tetragonal Ge3Li3Pt (P-4m2) by PBEsol → shear modulus 33 GPa, Young's modulus 86 GPa
trigonal Bi2Te (P-3m1) by r²SCAN+rVV10 → shear modulus 11 GPa, Young's modulus 30 GPa
cubic Ba3O12Ta4 (Im-3m) by r2SCAN → shear modulus 121 GPa, Young's modulus 302 GPa
cubic AlRuSc2 (Fm-3m) by r2SCAN → shear modulus 46 GPa, Young's modulus 121 GPa
tetragonal AgAs2H2InSr2 (P-4m2) by r2SCAN → shear modulus 26 GPa, Young's modulus 65 GPa
monoclinic Cu2MoO4 (C2/c) by r²SCAN+U → shear modulus 28 GPa, Young's modulus 74 GPa
monoclinic O5V2 (C2/m) by r²SCAN+U → shear modulus 35 GPa, Young's modulus 88 GPa
monoclinic O4SeZr (P2_1/m) by r²SCAN+D4 → shear modulus 45 GPa, Young's modulus 118 GPa
orthorhombic GeLi2O4Zn (Pmn2_1) by PBEsol → shear modulus 43 GPa, Young's modulus 111 GPa
rhombohedral Pt2S6Si (R-3) by r²SCAN+rVV10 → shear modulus 33 GPa, Young's modulus 80 GPa
monoclinic BaHPSr (P2_1/c) by r²SCAN+rVV10 → shear modulus 22 GPa, Young's modulus 55 GPa
CeHf7O16 (P1) by r2SCAN → shear modulus 105 GPa, Young's modulus 270 GPa
rhombohedral Ca10Li2S18Si4Sr5 (R-3m) by r²SCAN+rVV10 → shear modulus 38 GPa, Young's modulus 94 GPa
nevskite (BiSe) by r²SCAN+rVV10 → shear modulus 19 GPa, Young's modulus 47 GPa
Sc2HfPt3 (Cmcm) by r2SCAN → shear modulus 40 GPa, Young's modulus 111 GPa
HfMo2O8 (P213) by r²SCAN+rVV10 → shear modulus 31 GPa, Young's modulus 85 GPa